Sb16Se21S3 [P-1], interstitial Co; the study of a defect (r²SCAN+rVV10, against HSE06's band edges); defect formation energy at mid-gap under the most favorable growth conditions: 1.26 eV; interstitial formation energy at mid-gap (elemental reference): 0.60 eV
NbGa3Ba3Si2O14 [#150], interstitial copper (Cu_i); the study of a defect (r²SCAN, against HSE06's band edges); defect formation energy at mid-gap under the most favorable growth conditions: 1.89 eV; copper interstitial defect formation energy relative to the pure element, with the Fermi level at midgap: 1.89 eV
Ga2SiSe [#122], interstitial nickel (Ni_i); the study of a defect (r²SCAN, against HSE06's band edges); defect formation energy at mid-gap under the most favorable growth conditions: 2.36 eV; interstitial formation energy at mid-gap (elemental reference): 1.22 eV
Hf3Sr2O8 [#12], interstitial antimony (Sb_i); the study of a defect (r²SCAN, against HSE06's band edges); defect formation energy at mid-gap under the most favorable growth conditions: 4.00 eV; interstitial formation energy at mid-gap (elemental reference): 4.00 eV
Ta2Ba2O7 [#63], molybdenum atom occupying a tantalum lattice site (Mo_Ta); the study of a defect (r²SCAN, against HSE06's band edges); defect formation energy at mid-gap under the most favorable growth conditions: 0.13 eV
CdZn3Se4 [P-43m], interstitial Fe; the study of a defect (r²SCAN, against HSE06's band edges); defect formation energy at mid-gap under the most favorable growth conditions: 2.02 eV; interstitial formation energy at mid-gap (elemental reference): 2.02 eV
As2Te2Se [#166], nickel atom occupying an arsenic lattice site (Ni_As); the study of a defect (r²SCAN+rVV10, against HSE06's band edges); defect formation energy at mid-gap under the most favorable growth conditions: 0.53 eV
Hg2MgS3 [#44], interstitial silver (Ag_i); the study of a defect (r²SCAN+rVV10, against HSE06's band edges); defect formation energy at mid-gap under the most favorable growth conditions: 0.51 eV; interstitial formation energy at mid-gap (elemental reference): 0.51 eV
TeSeO4 [#46], iridium atom occupying a tellurium lattice site (Ir_Te); the study of a defect (r²SCAN, against HSE06's band edges); defect formation energy at mid-gap under the most favorable growth conditions: 2.39 eV
AlIn3O6 [#148], interstitial magnesium (Mg_i); the study of a defect (r²SCAN, against HSE06's band edges); defect formation energy at mid-gap under the most favorable growth conditions: 0.52 eV; interstitial formation energy at mid-gap (elemental reference): -2.65 eV
willemite (Zn2SiO4), titanium atom occupying a silicon lattice site (Ti_Si); the study of a defect (r²SCAN, against HSE06's band edges, with one trapped carrier's self-interaction removed); defect formation energy at mid-gap under the most favorable growth conditions: 0.57 eV
Zn8Se7S [#216], nitrogen atom occupying a selenium lattice site (N_Se); the study of a defect (r²SCAN, against HSE06's band edges); defect formation energy at mid-gap under the most favorable growth conditions: 1.59 eV; defect formation energy E_f (most stable site, EF at mid-gap, growth conditions favoring the defect): 1.59 eV